Computed values

[Zn(C6H5N3)2(H2O)4]²⁺(aq), octahedral, singlet, ligand bound by 2 ring N, protonated at ring N ×2; ligand, in any protonation state: benzotriazole by B3LYP-D4/C-PCM with no outer waters → highest harmonic wavenumber 3829 cm-1
[Ta(C6H4O2)2(OH)2]⁻(aq), distorted octahedral, singlet, ligand bound by 4 phenolic O; ligand, in any protonation state: catecholate by B3LYP-D4/C-PCM with no outer waters → highest harmonic wavenumber 3827 cm-1
aqueous [Ce(C10H13N2O8)(H2O)2] complex, distorted dodecahedral, doublet, ligand bound by 2 amine N and 4 carboxyl O, protonated at carboxyl O; ligand, in any protonation state: ethylenediaminetetraacetate by B3LYP-D4/C-PCM with no outer waters → highest harmonic wavenumber 3837 cm-1
aqueous [Mo(C2H6O7P2)(H2O)4]⁺, octahedral, quartet, ligand bound by 2 phosphoryl O, protonated at alcohol O and phosphoryl O ×2; ligand, in any protonation state: 1-hydroxyethane-1,1-diphosphonate by B3LYP-D4/C-PCM with no outer waters → highest harmonic wavenumber 3794 cm-1
[Ba(C2HO4)(H2O)7]+ (solvent: water), tricapped trigonal prismatic, singlet, ligand bound by 2 carboxyl O, protonated at carboxyl O; ligand, in any protonation state: oxalate by B3LYP-D4/C-PCM with no outer waters → highest harmonic wavenumber 3852 cm-1